## monoclinic HfNbV2C4 (space group No. 10)
optB88-vdW results
density of states within about 0.2 eV of the Fermi energy: 0.467 states/eV per atom

## trigonal TiHf3Mo2C3 (space group No. 156)
PBEsol results
formation energy: -0.5 eV/atom

## monoclinic AlSCl (space group No. 11)
HSE06+D3 results
computed electronic band gap: 5.2 eV

## rhombohedral ordered Mg0.2Cd0.8Te (space group No. 160), +0.75% uniaxial strain along [1-100]
PBEsol results
frequency of the lowest Γ-point optical mode (negative values denote imaginary frequencies): 20.33 cm-1

## tetragonal LaCuGa2Al (space group No. 119), on the lattice of LaAgGa2Al
r2SCAN results
c-axis resistivity–mean free path product: 25.48 10⁻¹⁶ Ω m²

## MnP-type NiSi (space group Pnma), +1.5% uniaxial strain along [010]
HSE06 results
density of states within about 0.2 eV of the Fermi energy: 0.176 states/eV per atom
strain energy: 1.320 meV atom⁻¹
uniaxial stress (+ tensile, − compressive): 2.116 GPa

## tetragonal Rb4TlBr5 (space group No. 79)
PBEsol results
atomic volume: 39 A^3/atom

## Ga2AlSbAs2 (space group Cm)
AFQMC results
cohesive energy: 3.444 eV/atom

## cubic MgRuPdIn (space group No. 216), -2.4% biaxial strain in the (111) plane, other dimensions held
PBEsol results
density of states within about 0.2 eV of the Fermi energy: 0.394 states/eV per atom
⟨vF⟩: 5.799 10⁵ m/s
strain energy: 21.57 meV atom⁻¹
average of the two in-plane principal stresses (tension taken as positive): -9.754 GPa

## orthorhombic B3PAsSb (space group No. 44)
MS0 results
formation energy: 0.0 eV/atom

## orthorhombic Cs2Rb2Br3I (space group No. 65)
r2SCAN results
formation energy: -2.0 eV/atom

## Al6P3AsSb2 (space group P3m1)
mBEEF results
directional harmonic mean hole mass ⟨1/mh*⟩⁻¹: 0.313 m_e

## orthorhombic ScMoN3 (space group No. 63)
PBEsol results
B0: 168 GPa

## monoclinic Tl2TeSeO6F2 (space group No. 6)
LDA results
remark: doubtful: it includes the strain energy of another functional's geometry
formation energy: -1.2 eV/atom

## BaSrCa2O2Te2 (space group P3m1)
PBEsol results
second-order elastic constant C13: 33.46 GPa
second-order elastic constant C33: 67.56 GPa
second-order elastic constant C44: 23.49 GPa
Voigt-Reuss-Hill Poisson ratio ν_VRH: 0.329
longitudinal sound speed in the polycrystalline material: 3.828 km/s
transverse wave speed cT in a polycrystalline solid: 1.931 km/s

## tetragonal ordered MoGe0.5Si1.5 (space group No. 99)
PBEsol results
density of states within about 0.2 eV of the Fermi energy: 0.098 states/eV per atom
G_VRH: 181.0 GPa
VRH-averaged elastic modulus E: 421.1 GPa
free-carrier plasma energy averaged over all directions: 2.328 eV
Drude plasma frequency for light polarized in the basal plane: 2.139 eV
free-carrier plasma energy in the c direction: 2.666 eV

## rhombohedral ordered CdS0.5Te0.5 (space group No. 166)
HSE06 results
atomic volume: 24 A^3/atom

## tetragonal ordered Sr0.8Ba0.2O (space group No. 139)
PBEsol results
Debye temperature from elastic constants: 396.9 K

## hexagonal V2CGe (space group No. 194)
revTPSS results
atomic volume: 12 A^3/atom

## orthorhombic Sc2Se2Te (space group No. 71), on the lattice of Y2Se2Te
HSE06 results
computed electronic band gap: 2.1 eV

## MgTl2SiSe4 (space group I-42m), +2% biaxial strain in the (001) plane
r2SCAN results
atomic volume: 28 A^3/atom

## rhombohedral Sc2ZnSnO6 (space group No. 146), +2% uniaxial strain along [0001], other dimensions held
HSE06 results
computed electronic band gap: 4.7 eV

## rhombohedral NaLi2Sb (space group No. 160)
SG4 results
remark: doubtful
directional harmonic mean hole mass ⟨1/mh*⟩⁻¹: 0.243 m_e

## NiAs-type SnCu (space group P63/mmc)
r2SCAN results
density of states within about 0.2 eV of the Fermi energy: 0.317 states/eV per atom
⟨vF⟩: 11.88 10⁵ m/s
free-carrier plasma energy averaged over all directions: 8.311 eV
Drude plasma frequency for light polarized in the basal plane: 8.618 eV
free-carrier plasma energy in the c direction: 7.660 eV
directionally averaged resistivity–mean free path product: 9.067 10⁻¹⁶ Ω m²

## Al6P5As (space group C222)
PBEsol results
formation energy: -0.5 eV/atom

## cubic Ba2NbSnO6 (space group No. 225)
MACE-MPA-0 (machine-learned potential) results
remark: doubtful: the cell and its end members may not have kept one structure
enthalpy of mixing ΔH_mix from the Pm-3m end members BaNbO3 and BaSnO3: 22.73 meV atom⁻¹

## rhombohedral Ca2NF (space group No. 166)
r2SCAN results
atomic volume: 15 A^3/atom

## orthorhombic ordered YIn0.5Al0.5 (space group No. 38)
r2SCAN results
ρ: 4.929 g cm⁻³
⟨dNN⟩: 2.966 Å
unit-cell parameter a: 4.255 Å
b-axis lattice constant: 4.490 Å
length of lattice vector c: 11.27 Å
average of the 9 shortest interatomic distances from the Al site: 3.114 Å

## rhombohedral InAl3P2As2 (space group No. 160), at 6 GPa
PBEsol results
frequency of the lowest Γ-point optical mode (negative values denote imaginary frequencies): 42.70 cm-1
mean clamped-ion dielectric constant: 9.245
directionally averaged long-wavelength refractive index: 3.041
linear birefringence (e-ray index minus o-ray index): 0.029

## orthorhombic Zr2ZnN (space group No. 63)
vdW-DF3-opt1 results
density of states within about 0.2 eV of the Fermi energy: 0.497 states/eV per atom

## tetragonal Ag3CuCl4 (space group No. 121)
PBEsol results
computed electronic band gap: 0.4 eV

## rhombohedral CoSnF6 (space group No. 148)
DD-r²SCANH results
computed electronic band gap: 6.6 eV